Q: What does r²SCAN give for TiRh2Al3 [Pm, No. 6]?
A: The average distance from the Rh site to its first coordination shell is 2.721 Å.